First-principles data

We ran rVV10 on RbPaF₆ (Cmme) (P = 5 GPa) and found that its theoretical band-gap energy is 3.8 eV.
When CuHg₂GaSe₄ (Fmm2) is calculated with SOGGA11-X, the theoretical band-gap energy is 2.2 eV.
We ran DFT-HSE06 on Ti2RuNiSb2 (I-42d) and found that its theoretical band-gap energy is 0.8 eV.
When CdSn₃O₄ (P4mm) is calculated with r²SCAN+rVV10, the theoretical band-gap energy is 0.5 eV.
We ran DFT (LDA) on stannite Cu2ZnSiTe4 (I-42m) and found that its theoretical band-gap energy is 0.2 eV. Experimentally, it has a band gap of 1.47 eV (stannite, 300 K, direct).
When CdHg₂S₂Se (C2) is calculated with DFT-HSE06, the theoretical band-gap energy is 1.7 eV.
We ran DFT-HSE06 on YGaCl₆ (R3̄) (cell parameters taken from BiGaCl₆) and found that its theoretical band-gap energy is 4.3 eV.
When NaLaNiCuAs₂ (P6̄m2) ((0001) in-plane biaxial strain of +0.8%) is calculated with DFT-HSE06, the theoretical band-gap energy is 0.0 eV.
We ran DFT (LDA) on tin ditelluride (I4/mcm) and found that its theoretical band-gap energy is 0.0 eV.
We ran rVV10 on carbon dioxide (P4₂/mnm) (P = 1.5 GPa) and found that its theoretical band-gap energy is 6.3 eV.
When InSc₃N₄ (R3m) ((0001) in-plane biaxial strain of +1.2%) is calculated with GW (G₀W₀@r²SCAN), the theoretical band-gap energy is 2.6 eV.
We ran PBE0 on PbHg₃SSe₃ (P3m1) (remark: doubtful) and found that its theoretical band-gap energy is 1.4 eV.